DFT results

| Compound | Case | Functional | Spin-up minus spin-down electron count in the atom's Voronoi cell [electrons] |
|---|---|---|---|
| diamond (carbon) | silicon–nitrogen complex (Si_C–N_C), charge 0, spin 1/2, about Cs symmetry, nucleus: C with 3 C at 1.48 to 1.49 Å, with the most spin | r2SCAN on HSE06 geometries | 0.584 |